DFT results

Al2 As1 In2 P3 [P4̄m2, no. 115], under uniaxial strain of +3% in the [110] direction by mBEEF -> calculated smallest valence-to-conduction band gap at the same k-point 1.574 eV
BNbO4 [I-4], on the lattice of BVO4 by HSEsol -> calculated smallest valence-to-conduction band gap at the same k-point 6.197 eV
Ir1 Sn1 Te1 [P2₁/c, no. 14] by HSE12 -> calculated smallest valence-to-conduction band gap at the same k-point 1.023 eV
CsGeTlCl6 [P312] by evGW@r2SCAN -> calculated smallest valence-to-conduction band gap at the same k-point 4.376 eV
Na2AuCuSe2 [C2/m] by DD-r2SCANH -> calculated smallest valence-to-conduction band gap at the same k-point 2.050 eV
Cd2 Mg1 S3 [P3̄m1, no. 164] by HSE06 -> calculated smallest valence-to-conduction band gap at the same k-point 2.515 eV
Be2 Cd3 S1 Se4 [Imm2, no. 44] by vdW-DF2 -> calculated smallest valence-to-conduction band gap at the same k-point 0.921 eV
As1 Ga4 In3 P6 [R3m, no. 160] by LDA -> calculated smallest valence-to-conduction band gap at the same k-point 0.440 eV
Ag3 K3 Sb2 [R3̄m, no. 166] by M08-SO -> calculated smallest valence-to-conduction band gap at the same k-point 3.239 eV
cubic perovskite calcium stannate by HSE06 -> calculated smallest valence-to-conduction band gap at the same k-point 4.604 eV
Heusler NbRu₂Al, under uniaxial strain of +0.8% in the [001] direction by HSE06 (remark: doubtful) -> calculated smallest valence-to-conduction band gap at the same k-point 0.531 eV
magnesium boron nitride [P6₃/mmc, no. 194], under uniaxial strain of +1.5% in the [11̄00] direction by r²SCAN -> calculated smallest valence-to-conduction band gap at the same k-point 1.719 eV
H1 K1 Rb2 Te1 [P4/mmm, no. 123] by r²SCAN -> calculated smallest valence-to-conduction band gap at the same k-point 3.187 eV
In1 N5 Sc2 Y2 [Immm, no. 71] by PBEsol -> calculated smallest valence-to-conduction band gap at the same k-point 0.588 eV
Ag1 Al1 Se1 Te1 [I2₁2₁2₁, no. 24] by LDA -> calculated smallest valence-to-conduction band gap at the same k-point 0.889 eV
Hf1 S6 Ti1 Zr1 [Cm, no. 8], under uniaxial strain of +2.4% in the [010] direction by rVV10 -> calculated smallest valence-to-conduction band gap at the same k-point 0.429 eV